crystal; space group; system; method; largest shift of a host atom [Å]
hcp Ag; P63/mmc; neutral H interstitial, 36-atom cell; PBEsol; 0.036
rock-salt europium monoxide; -; neutral H_i, 32-atom cell; PBEsol; 0.184
Ga4Al2N3P3; P3m1; neutral P interstitial, 36-atom cell; PBEsol; 1.072
MoIr; R-3m; neutral C interstitial, 32-atom cell; PBEsol; 0.124
orthorhombic Sn3GeO8; Cmmm, No. 65; neutral H_i, 24-atom cell; PBEsol; 0.328
rhombohedral Mg3GaAlO6; R3m, No. 160; neutral Al_i, 44-atom cell; r2SCAN; 1.322
zinc-blende tin carbide; -; neutral H_i, 32-atom cell; LDA; 0.650
SiSn; P1; neutral H interstitial, 32-atom cell; LDA; 0.523
trigonal WMoCSi; P3m1, No. 156; neutral C_i, 36-atom cell; PBEsol; 0.142
orthorhombic TaNbO5; Pmm2, No. 25; neutral H_i, 28-atom cell; PBE; 0.095
hexagonal TaW2N3; P-6m2, No. 187; neutral N_i, 24-atom cell; PBE; 0.339
hexagonal NbWTe4; P-6m2, No. 187; neutral Nb_i, 24-atom cell; rev-vdW-DF2; 1.959
CuZnO2; P3m1; neutral Li interstitial, 36-atom cell; PBEsol; 0.416
alpha-germanium selenide; Pnma, No. 62; neutral Ge_i, 32-atom cell; rVV10; 0.617
monoclinic zirconium triselenide; P21/m, No. 11; neutral Se_i, 32-atom cell; PBE+D3(BJ); 0.883
hexagonal WMoSe4; P-6m2, No. 187; neutral Se_i, 24-atom cell; rev-vdW-DF2; 0.337